Q: What does r²SCAN give for neutral V(Se) in a sheet of Hf3S2SeTe3 (pure-element reservoirs, 36-atom supercell)?
A: The formation energy is 4.1 eV.

Task: estimate the PBEsol+D3(BJ) result for neutral P(As) (site 4 of 4) in triclinic Ga6InP3As4 (space group #1) (pure-element reservoirs, 28-atom supercell) (remark: doubtful: it includes the strain energy of another functional's geometry).
Answer: formation energy -0.1 eV

Q: What does HSE06 give for tetragonal VMo2O6 (space group #136)?
A: The DOS near EF (about ±0.4 eV) is 0.119 states/eV per atom, the spin polarization around the Fermi energy is -18.90 % and the largest local magnetic moment (spin contribution) is 1.357 μ_B.

Q: What does PBEsol give for neutral Cd(i) in cubic CdPtLu4 (space group #216) (pure-element reservoirs, 24-atom supercell)?
A: The formation energy is 1.5 eV.

Q: What does PBEsol give for the (010) surface plane of orthorhombic WTi2ZrN2 (space group #38) (10.4 Å thick film)?
A: The DOS near EF (about ±0.2 eV) is 0.769 states/eV per atom.

Task: estimate the r²SCAN result for the (010) surface plane of orthorhombic Ni5Fe4 (space group #71) (8.8 Å thick film) (remark: doubtful: a label or description may not fit the structure that was computed).
Answer: surface energy per unit area 2.6 J m⁻²

Task: estimate the r²SCAN result for the (11-20) surface plane of rhombohedral ZnCd3STe3 (space group #160) (8.8 Å thick film).
Answer: E_vac − E_CBM 3.8 eV

Task: estimate the PBEsol+D3 result for monoclinic Li2H6S3O (space group #8).
Answer: me* 0.58 m0

Task: estimate the r²SCAN result for the (010) surface plane of orthorhombic InZn2AgSr (space group #44) (8.7 Å thick film).
Answer: nearest-neighbor distance averaged over all atoms 2.743 angstrom, film thickness t from the outermost nuclear positions 6.670 angstrom and shortest interatomic contact 2.534 angstrom

Task: estimate the HSE06+D3(BJ) result for neutral V(Te) (next to 1 Hf and 2 Zr) in monoclinic ZrHf3S5Te3 (space group #6) (24-atom supercell) (remark: doubtful: a hybrid seldom loses a moment, so this one has probably kept a false state from its start).
Answer: computed electronic gap between occupied and empty levels 0.000 eV, net magnetic moment of the simulation cell (spin only) 0.000 μ_B and largest local magnetic moment (spin contribution) 0.045 μ_B

Q: What does HSE06 give for the (11-20) surface plane of hexagonal ScFrSe2 (space group #194) (10.0 Å thick film)?
A: The computed energy gap is 2.4 eV.

Q: What does r²SCAN+rVV10 give for monoclinic AsSe2 (space group #12)?
A: The E_form is -0.1 eV per atom.

Task: estimate the HSE06 result for a (010) film of Nb5Ni (about 13 Å thick ({110} on the underlying cubic axes), with Ti for the outermost Nb).
Answer: computed energy gap 0.0 eV

Task: estimate the optB88-vdW result for a (110) film of InZnSr4 (approximately 8 Å thick, with Al on the outermost In sites).
Answer: workfunction 2.9 eV

Q: What does GW (G₀W₀@r²SCAN) give for triclinic Ga4In4SSe7 (space group #1)?
A: The computed largest gap near EF is 1.641 eV and the computed electronic gap between occupied and empty levels is 1.641 eV.

Q: What does optB88-vdW give for Ta(Sc) in rhombohedral Pd4Sc2LaMg (space group #166) (sublattice concentration 1/8)?
A: The DOS near EF (about ±0.4 eV) is 0.665 states/eV per atom.